First-principles data

PBEsol+SOC predicts that a (110)-oriented film of RhPt₄ (~9 Å slab cut parallel to {210} of the cubic parent structure, with Ni occupying the outermost Pt sites) has a density of states within about 0.2 eV of the Fermi level of 1.832 states/eV per atom, a largest spin moment on one atom of 0.442 μB and a largest orbital moment on one atom, in size of 0.042 μB.
r²SCAN+D3(BJ) predicts that a substitutional Ga impurity at the Sn site (next to 6 Se) in TaSn₂SSe₅ (P3m1) (1/8 substitution) has a density of states within about 0.4 eV of the Fermi level of 0.288 states/eV per atom.